Simulation summary

r²SCAN predicts that LuAlF6 in Pca21 has an E_f of -4.02 eV atom⁻¹.